Simulation summary

CH₃CHI* on F-precovered Ru(0001), 11.8 F nm⁻², 1.02 nm² cell by rev-vdW-DF2 => net Bader charge on the adsorbate 0.39 e, work function change on adsorption -1.05 eV, highest harmonic wavenumber of the adsorbate 3051 cm-1
HCOOH* on I-precovered Mo(321), 5.4 I nm⁻², 1.11 nm² cell by rev-vdW-DF2 (remark: the layer rearranges into a higher form than its reference, and a lower one may exist) => net Bader charge on the adsorbate -1.01 e, work function change on adsorption 0.02 eV, highest harmonic wavenumber of the adsorbate 3244 cm-1
SiH₃SiH₂SiH₂(ads) on Si-terminated t-MoSi₂(112) (F precoverage = 14.5 nm⁻²), 1.24 nm² cell by rev-vdW-DF2 (remark: the surface itself rearranges; the layer rearranges into a higher form than its reference, and a lower one may exist; the layer has a lower arrangement that the search missed; may include a further rebuilding of the surface) => net Bader charge on the adsorbate 0.33 e, work function change on adsorption -0.74 eV, highest harmonic wavenumber of the adsorbate 2216 cm-1
IrCl₃* on O-precovered Ir(111), 9.7 O nm⁻², 1.03 nm² cell by rev-vdW-DF2 (remark: the layer rearranges into a higher form than its reference, and a lower one may exist; the search may have missed a lower arrangement of the layer) => net Bader charge on the adsorbate -0.24 e, work function change on adsorption 0.20 eV, highest harmonic wavenumber of the adsorbate 362 cm-1